Simulation summary

Calculations on the (100) surface of Nb2Te3 (C2/m) (12.4 Å film) with DFT-r2SCAN (remark: doubtful: this method may have relaxed the cell to another structure than the given one) yield a DOS near E$_F$ (about ±0.2 eV) of 0.420 states/eV per atom.
Calculations on the (101) surface of Ti3MoRu2 (P4/mmm) (11.6 Å film) with DFT (LDA) (remark: doubtful: it includes the strain energy of another functional's geometry) yield a surface energy per unit area of 3.06 J/m².
Calculations on Br on the Se site in Pd$_3$Se$_2$ (No. 146) (1 in 14) with MS0 (remark: doubtful: it includes the strain energy of another functional's geometry) yield a substitutional energy of 1.30 eV.
With DFT-r2SCAN, we obtain for the (10-11) face of Co$_5$Ge$_3$ (No. 193) (3.7 Å film) a vacuum work function of 4.64 eV.
With HSE12s, we obtain for a film, in (010) orientation, of SrNiF$_4$ (about 7 Å thick (on the ordered crystal's own axes)) (remark: not the ground state) a net magnetization of 0.33 μ_B/atom.
With DFT-HSE06, we obtain for Ga$_7$N$_4$P$_3$ (No. 8) (remark: doubtful: the cell isn't fully relaxed) a calculated occupied-unoccupied gap of 0.131 eV.
Calculations on a neutral Ag antisite on the Ti site in TiRuAgAl (No. 119) (36-atom cell, from the pure elements) with r²SCAN+SOC yield a formation energy of 0.62 eV.
Calculations on a neutral missing Au atom in PdAu$_2$Al$_6$ (No. 12) (45-atom cell, from the pure elements) with optB88-vdW (remark: doubtful: it includes the strain energy of another functional's geometry) yield a formation energy of 2.41 eV.
With DFT-r2SCAN, we obtain for Ge on the Nb site in InNbO$_4$ (No. 13) (1 in 4) a substitutional energy of 6.67 eV.
Calculations on a neutral Pd vacancy (site 1 of 2) in La8PtPd5 (I-4) (28-atom cell, from the pure elements) with MACE-MPA-0 (machine-learned potential) yield a formation energy of 1.89 eV.
Calculations on a neutral missing Mo atom (site 1 of 3) in Mo$_3$VSe$_4$Te$_4$ (No. 156) (36-atom cell) with r²SCAN+rVV10 yield a calculated occupied-unoccupied gap of 0.000 eV.
With DFT-r2SCAN, we obtain for the (100) surface of Pt5Cu (C2/m) (5.8 Å film) a surface energy per unit area of 1.93 J/m².